First-principles data

| Compound | Space group | Case | Functional | Cell volume per atom [Å^3/atom] |
|---|---|---|---|---|
| rhombohedral GaPt8Lu2Sb | R3m, no. 160 | 10 GPa | SevenNet-0 (machine-learned potential) | 17.4 |